Simulation summary

lithium barium gallium phosphide (LiBaGaP$_2$) (space group C2/m, No. 12) was studied in HISS+SOC, where its m$_e$* equals 0.34 m₀.